With r²SCAN, we obtain for KNi8Be4P3 [P4/mmm, tetragonal] an incompressibility of 95 GPa.

Calculations on HfTi2C2Bi2 [R-3m, rhombohedral] with r²SCAN yield a net magnetization of 0.0 μB/atom.

With r2SCAN+U+rVV10, we obtain for Ca3Ni2O6 [R-3c, rhombohedral] (remark: the magnetic order is undecided) a maximum on-site magnetic moment of 1.68 μB, a saturation magnetic polarisation Js of 0.19 T and an energy change from FM to the most stable non-FM ordering of -1 meV per magnetic atom.

With HSE06, we obtain for CaMg9Si10As20 [I-4, tetragonal] a calculated Eg (with SOC) of 1.76 eV.